Within DFT (PBEsol), LaAcK2Se4 [P2/m] is found to have a softest optical mode frequency at q = 0 (negative if unstable) of 50.31 cm^-1, an average high-frequency dielectric constant of 5.264 and a direction-averaged n(0) of 2.294.
Within DFT (r2SCAN), Mn2YbSb2 [P-3m1] is found to have a softest optical mode frequency at q = 0 (negative if unstable) of 73.45 cm^-1.
L12 PtFe3 [Pm-3m] (+3% biaxial strain parallel to (111)) was studied in hybrid DFT (HSE06) (remark: doubtful: the cells may be in different spin or electronic states, so their differences needn't come from the stated change), where its softest optical mode frequency at q = 0 (negative if unstable) equals 154.5 cm^-1.
Within DFT-LDA, Ga5PAs4 [I-4] is found to have a softest optical mode frequency at q = 0 (negative if unstable) of 93.66 cm^-1.
Ca2PdNiZn [Imm2] (+3% biaxial strain in the (001) plane) was studied in DFT (r2SCAN), where its softest optical mode frequency at q = 0 (negative if unstable) equals 97.66 cm^-1.
Ga3VO7 [R3m] was studied in DFT (r2SCAN), where its softest optical mode frequency at q = 0 (negative if unstable) equals 36.96 cm^-1, its average high-frequency dielectric constant equals 3.880, its direction-averaged n(0) equals 1.970 and its birefringence (ne − no) equals -0.002.
CoFeWSi [F-43m] (with the lattice vectors of NbFeCoSi) was studied in DFT (PBEsol), where its softest optical mode frequency at q = 0 (negative if unstable) equals 180.7 cm^-1.
fluorite-type Ga2Pt (uniaxial strain ∥ [001]: +2%, transverse dimensions constant) was studied in SevenNet-0 (machine-learned potential), where its softest optical mode frequency at q = 0 (negative if unstable) equals 122.6 cm^-1.
Within optB88-vdW, GeCl3 [R-3] is found to have a softest optical mode frequency at q = 0 (negative if unstable) of 38.90 cm^-1.
Within DFT (PBEsol), Al2NiRu [Cmmm] is found to have a softest optical mode frequency at q = 0 (negative if unstable) of 167.7 cm^-1, a dimensionless electron–phonon coupling λel-ph of 0.104 and a 300 K electron mean free path of 30.32 nm.
PdTi5 [Cmmm] was studied in DFT (PBEsol), where its softest optical mode frequency at q = 0 (negative if unstable) equals 73.28 cm^-1.
Within hybrid DFT (HSE06), VSc3P4 [P3m1] is found to have a softest optical mode frequency at q = 0 (negative if unstable) of 123.2 cm^-1.